DFT results

When ZnGeP2 (I-42d) is measured, the band gap is 2.2 eV (chalcopyrite, 0 K, direct).
Q: What does DD-r2SCANH give for chalcopyrite ZnGeP2 (I-42d)?
A: The calculated widest gap in the density of states around E_F is 1.910 eV and the calculated electronic gap between occupied and empty levels is 1.910 eV.